DFT results

At the DFT-PBEsol level, Mn2HfSr3O9 (P-3m1, trigonal) (remark: doubtful) shows an electron effective mass m* of 0.58 mₑ.
According to DFT-r2SCAN, ZnPb3S2Se2 (R3m, rhombohedral) has an electron effective mass m* of 0.26 mₑ.
According to DFT-PBEsol, TiMgF6 (Fm-3m, cubic) (remark: doubtful) has an electron effective mass m* of 5.68 mₑ.
At the DFT-r2SCAN level, CsSrCaO6I (R3) shows an electron effective mass m* of 0.66 mₑ.
According to DFT-r2SCAN, ZnCd2Mg3Se6 (P3m1, trigonal) has an electron effective mass m* of 0.16 mₑ.
At the rev-vdW-DF2 level, rhombohedral YOCl shows an electron effective mass m* of 1.29 mₑ.
At the r²SCAN+D3(BJ) level, Br3F (Cmc21, orthorhombic) (external pressure of 6 GPa) shows an electron effective mass m* of 0.37 mₑ.
According to WC, a 2D form of PbI2 (both in-plane lattice constants changed by +0.5%) has an electron effective mass m* of 0.25 mₑ.
According to SCAN, Ca2SrTe3 (P-3m1, trigonal) has an electron effective mass m* of 0.36 mₑ.
According to DFT-r2SCAN, Lu2CN2O2 (P-3m1, trigonal) has an electron effective mass m* of 0.62 mₑ.
According to vdW-DF-cx, ZnCdMg2S4 (Cm, monoclinic) has an electron effective mass m* of 0.19 mₑ.
According to optB88-vdW, Ti2SrPbO6 (P4/mmm, tetragonal) (external pressure of 4 GPa) has an electron effective mass m* of 0.61 mₑ.
At the DFT-r2SCAN level, PbCd6S7 (R3m) shows an electron effective mass m* of 0.25 mₑ.
At the DFT-PBEsol level, Al4BAs5 (I-4m2, tetragonal) shows an electron effective mass m* of 0.36 mₑ.
According to EV93, CH7P7S4 (Pc) has an electron effective mass m* of 2.44 mₑ.
At the GLLB-SC level, NbNaO3 (P4mm, tetragonal) (+3.6% shear, axes [001] and [110]) shows an electron effective mass m* of 0.61 mₑ.
At the DFT-PBEsol level, CdAl4SbAs3Se (Pm) (+2.25% biaxial strain in the (100) plane) shows an electron effective mass m* of 0.08 mₑ.
At the DFT-r2SCAN level, ZnCdPb2Se4 (Pm, monoclinic) shows an electron effective mass m* of 0.50 mₑ.
At the vdW-DF2 level, C20H16Br2 (P-1, triclinic) (external pressure of 1.5 GPa) shows an electron effective mass m* of 1.59 mₑ.
At the DFT-HSE06 level, TlNa2AsO4 (I-42m, tetragonal) (keeping the Na2TlPO4 lattice) shows an electron effective mass m* of 0.67 mₑ.
At the MS1 level, wurtzite BeO (uniaxial strain ε = -2.4% along [1-100]) shows an electron effective mass m* of 0.59 mₑ.
According to DFT-r2SCAN, PbIn2S5 (P1, triclinic) (keeping the In2SnS5 lattice) has an electron effective mass m* of 0.35 mₑ.
At the rVV10 level, C4H5NO3 (P212121) (at 4 GPa) (remark: doubtful) shows an electron effective mass m* of 4.80 mₑ.
According to mBJ, Sn2CaPbO6 (P4/mmm, tetragonal) has an electron effective mass m* of 0.30 mₑ.